Formula & Symmetry & Case & Theory & Remark & Result \\
\hline
(100) face of β-ZrF$_4$ & - & ligand transfer F* + SiCl4 → Cl* + SiFCl3, which hands Cl to a top Zr atom (originally bonded to 6 F; already with 1 Cl in place of as many F), 1.54 nm² surface cell & HSE06-D3(BJ)//r2SCAN+rVV10 & not checked against measurements & E$_{ads}$ before reaction (negative = bound) -0.57 eV; ΔE$_{rxn}$ (separated reactants → separated products) 0.02 eV; energy change from the separated reactants to the products as adsorbed, desorption not included -0.45 eV; energy of the desorbed gaseous product relative to its adsorbed state 0.47 eV \\
ZrCp(NMe2)3 adsorbed on α-cristobalite SiO2(101) with 4.9 F per nm² & - & adsorbed without dissociation, 0.61/nm² & rev-vdW-DF2//r2SCAN+rVV10 & not checked against measurements; at best metastable, as a reacted form is lower in r2SCAN+rVV10 & E$_{ad}$ (negative values indicate attraction to the surface) -0.52 eV \\
m-HfO$_2$ & - & N at the O position complexed with interstitial Cu (N$_{\mathrm{O}}$–Cu$_{\mathrm{i}}$), charge +1, spin 1/2, on the O site with 3 Hf at a mean 2.08 Å, about C1 symmetry, nucleus: Cu with 1 N at 1.90 Å, 3 O at 1.94 to 1.95 Å and 2 Hf at 2.52 to 2.54 Å, part of the defect and with the most spin & DD-PBE0 on HSE06 geometries & transition-metal guests' couplings missed their lab check; much of the isotropic part may be the PAW potential's error; the orbital term is left out, and may be large & Fermi contact contribution to the ⁶³Cu hyperfine coupling -228 MHz \\
a-InGaZnO$_4$ cooled at a rate of 3 × 10¹² K/s & - & O atom (bonded to 4 In at 2.10 to 2.27 Å), sample 6, generated by quenching, no defect introduced & HSE06 on r2SCAN geometries & such values missed their lab check; a learned potential made the glass & ¹⁷O quadrupole coupling constant (C_Q) 1.02 MHz \\
corundum (Al$_2$O$_3$) & - & interstitial Ta (Ta$_{\mathrm{i}}$), spin state with total moment 1 μB for defect charge 0 and 2 μB for defect charge -1, metastable form of the defect at charge 0 & DD-r2SCAN & one charge is never the lowest (negative U); the spin is unsure; such values missed their lab check & relaxation energy in charge state 0, from the equilibrium geometry of charge state -1 2.29 eV \\
beta-Ga$_2$O$_3$ & C2/m, #12 & Mg at the Ga position complexed with S at the O position (Mg$_{\mathrm{Ga}}$–S$_{\mathrm{O}}$), charge +3, at a 6-fold site of Ga and a 3-fold site of O, C1 symmetry, local vibrational mode: the highest of 2, mainly a stretch of O-S & RPBE at r2SCAN's lattice & its lab check passed, but had no case like this; may lie within the host's longitudinal optical band & harmonic frequency ω 819 1/cm \\
wurtzite AlN & P63mc & Ga on Al's site next to Mg on Al's site, charge 0, spin 1/2, about Cs symmetry, nucleus: N with 3 Al at 1.84 to 1.88 Å and 1 Mg at 1.99 Å, 3.31 Å from the atom with the most spin, mean of 2 alike & r2SCAN on HSE06 geometries & the sign means little, as η is near 1 & ¹⁴N nuclear quadrupole coupling constant 0.55 MHz \\
bilayer of GaSe-type In2SSe (S-In-In-Se from the bottom) in AbbA BaaB stacking & - & stacking notation starts at the bottom, capitals mark anions & DFT (LDA) & not checked against measurements & VB edge position relative to E$_{vac}$ on the upper side -5.871 eV; E$_C$ − E$_{vac}$,top -4.644 eV \\
CuAu-I ordered InGaAs2 & P-4m2 & S on As's site next to a vacancy of In, In and Ga in alternate (001) planes (the real alloy is mostly random), charge -2, atom: In with 1 S at 2.58 Å and 3 As at 2.63 to 2.64 Å, 2.6 Å from the defect & PBEsol ΔSCF on r2SCAN geometries & such values missed their lab check, which had only other elements; one k-point can split like atoms by about 0.3 eV & In 3d binding energy shift with respect to the pristine bulk -0.10 eV \\
amorphous Ga-Zn mixed oxide with a molar Ga-to-Zn ratio of 1:5 & - & Zn atom (with a share of the trapped electrons; neighbours O at 1.99, 2.00 and 2.12 Å; nearest metal Ga at 2.43 Å; 2.71 Å from the defect) at interstitial H (charge -1; as a hydroxyl; nearest metals Zn at 2.4 Å, Zn at 2.6 Å, Zn at 2.7 Å, Zn at 2.7 Å and Zn at 2.7 Å) & LAK on r2SCAN geometries & such values missed their lab check; a learned potential made the glass; metals trap two of the electrons, and in HSE06 such forms are almost never as stable as charge +1; includes a lasting rearrangement of the glass & ⁶⁷Zn C_Q -22.2 MHz; asymmetry parameter of the nuclear quadrupole interaction 0.81 \\
antipolar orthorhombic Pbca HfO$_2$ with an erbium cation fraction of 6.25% and a compensating oxygen-vacancy concentration of 1.56% of O sites & - & coherent with the (111) plane of the polar phase at -2% biaxial strain, in its own most stable orientation, one SQS supercell (Hf$_{30}$Er$_2$O$_{63}$) & r2SCAN+rVV10 & - & effective coordination number of erbium 6.9; mean Er bond length 2.257 Å; effective coordination number of hafnium 6.7; mean Hf bond length 2.113 Å; effective coordination number of oxygen 3.4; mean O bond length 2.118 Å \\
short-circuited metal-insulator-metal stack (metal: Ir(111), insulator: wurtzite Al$_{0.67}$Sc$_{0.33}$N(0001)) & - & 8 cation planes thick, ordered alloy with zigzag chains of the rarer cation, fcc Ir strained to fit the film, abrupt single-domain model, polarized from bottom to top, with one N vacancy in the outermost layer at the bottom interface, one per 55 Å², neutral cell, planes counted from the interface that the polarization points away from & r2SCAN+rVV10 & not checked against measurements & band shift ΔE in cation layer 7 (defective minus pristine, Fermi levels aligned) -0.02 eV; band shift ΔE in cation layer 8 (defective minus pristine, Fermi levels aligned) -0.01 eV \\
Co & P63/mmc & free-standing 1.19 nm thick (0001) film, 6 atomic layers, with 9.6 N atoms/nm² adsorbed in an ordered layer on the top face, 300 K, current along [11-20] & r2SCAN on rescaled PBEsol geometries & not checked against measurements & ballistic Landauer conductance per unit width at μ − E$_F$ = -0.2 eV 11.9 G₀/nm; ballistic Landauer conductance per unit width at μ − E$_F$ = -0.1 eV 12.5 G₀/nm; ballistic Landauer conductance per unit width at μ − E$_F$ = +0.1 eV 12.4 G₀/nm; ballistic Landauer conductance per unit width at μ − E$_F$ = +0.2 eV 12.8 G₀/nm \\
elementary step HCOOH* ⟶ COOH* + H* on a Ru(0001) surface precovered with hexafluoroacetylacetonate at 1.3 nm⁻² & - & 1.59 nm² cell, hfac: hexafluoroacetylacetonate & RPBE//rev-vdW-DF2 & any barrier to entering the layer is left out & transition-state level on the energy profile, with the gas-phase reactant as zero 0.36 eV \\
galena (PbS) & - & Y at the Pb position (Y$_{\mathrm{Pb}}$) & DD-RSH-CAM & a further charge may be stable; this method missed its lab check & maximum stable charge state 1 e; minimum stable charge state 0.00 e \\
wet-etch step in which HF in water breaks the Zr-O bond of the ZrO$_2$ cluster model Zr(OH)$_3$-OZr(OH)$_3$ & - & 1 more explicit water molecule(s), etchant 1 M, mechanism in which the metal first takes up the new group & ωB97M-V/SMD//B3LYP-D4 & this method missed its lab check; includes the metal's uptake of water; the metal may hold too few waters; forms with a further bridge, which can be much lower, were left out & electronic complexation energy (reactant complex minus separated reactants) -69.6 kJ/mol; electronic energy of TS1 (Zr–F bond formation and H transfer) relative to the separated reactants -66.0 kJ/mol; E$_{el}$(INT1, bond intact, new non-water group on the metal) − E$_{el}$(separated reactants) -142.5 kJ/mol; electronic energy of TS2 (H transfer) relative to the separated reactants -67.9 kJ/mol; relative electronic energy of intermediate 2 with the bond uncleaved and a new ligand other than water at the metal center (separated reactants = 0) -132.8 kJ/mol; electronic energy ΔE of the product complex referenced to the free reactants -88.6 kJ/mol \\
P at the coherent interface of Ir(111) with Ru(0001) & - & one solute atom per 0.77 nm², matched at 1:1 surface cells, rotated by 0°, Ru strained by 0.5% and 0.5% & DFT (r2SCAN) & this method missed its lab check; an idealized interface, with no sites tried inside the Ru; the conductor would break within itself first & Rice-Wang change in work of separation per solute atom, solute on the Ir fracture surface (negative if embrittling) -3.51 eV; ΔW$_{sep}$ (solute on the Ir fracture surface) -0.73 J m⁻² \\
Mo$_{36}$Si$_{24}$O$_{40}$ with an amorphous structure & - & melt-quench model & DFT-PBEsol & its elements have begun to separate, so it may depend on the cell's size; a learned potential made the glass & volumetric mass density 5.76 g cm⁻³ \\
fluorinated (110) surface of rutile SnO$_2$ bearing 9.3 F atoms per nm² & - & ligand transfer F* + Sn(acac)2 → acac* + SnF(acac), which hands acac to a top Sn atom (originally bonded to 5 O and 1 F), 1.29 nm² surface cell & r2SCAN+rVV10 & a structure isn't fully relaxed; its electronic state is in doubt; sensitive to the slab's thickness & zero-point energy change upon adsorption prior to reaction 0.02 eV \\
CF$_2$ on the unhydroxylated, clean rutile GeO$_2$(110) slab & - & adsorbed without dissociation, 0.93/nm² & r2SCAN+rVV10 & - & length of the shortest adsorbate-to-surface C-Ge bond 2.06 Å; length of the shortest adsorbate-to-surface C-O bond 1.45 Å; largest C-F bond length change upon adsorption 0.033 Å \\
the reaction Ni(Me-amd)2* → Ni(Me-amd)* + Me-amd* on Al/Ni-terminated NiAl(110) precovered with 11.0 H per nm² & - & 1.64 nm² cell, Me-amd: N,N'-dimethylacetamidinate & rev-vdW-DF2 & this method missed its lab check on clean surfaces' barriers; the barrier may be far too high, as the path may not begin at the reactant's lowest pose; it binds differently on the clean surface & E$_{TS}$(covered) − E$_{TS}$(clean), both relative to the gas phase 0.91 eV \\
intact Hf–O bond close to the HfO$_2$/Si(001) interface & - & 1.7 Å into the amorphous HfO2 from interface 1, the upper (001) face of Si against HfO2, total charge 0, reaction: among the atoms of Hf-O + H2O, a step that breaks Si-O, Hf-O and O-H and forms Si-O, Si-O and O-H & hybrid DFT (HSE06) & one path at one site in one model; not checked against measurements & formation energy of the initial state from the neutral site and gas-phase H$_2$O 0.43 eV; E$_{FS}$ − E(site⁰) − E(H$_2$O, gas) 1.85 eV \\
SiH$_3$N(CH$_3$)$_2$ on Si-terminated C54 TiSi$_2$(111) with 17.6 preadsorbed Ti atoms per nm² & - & surface cell area 1.36 nm² & rev-vdW-DF2 & the program warned about an electronic state; an adsorbed state may be short-lived; it may split as it lands & Bader charge on the adsorbate (net) -1.42 e; adsorption-induced work function change -0.13 eV; highest harmonic vibrational frequency of the adsorbate 2974 1/cm \\
amorphous Ga-Zn oxide (Ga:Zn = 1:1) & - & O atom (bonded to 2 Ga and 1 Zn at 1.84 to 1.91 Å), defect-free, quenched sample 3 & DFT (r2SCAN) & such values missed their lab check; a learned potential made the glass & ¹⁷O quadrupole coupling constant (C_Q) 5.96 MHz; asymmetry parameter of the nuclear quadrupole interaction 0.28 \\